Calculated properties

r2SCAN predicts that Cr2MoVN4 in P-6m2 (-2.25% biaxial strain in the (0001) plane, other dimensions held) has a calculated electronic band gap of 0.00 eV.
GAM gives hexagonal Ti<sub>4</sub>C<sub>2</sub>AsSe in No. 187 an average DOS within approximately ±0.2 eV of the Fermi level of 0.459 states/eV per atom.